formula & symmetry & method & formation energy from the elements [eV/atom] \\
\hline
orthorhombic WEuB4 & Cmmm & DFT-r2SCAN & -0.4 \\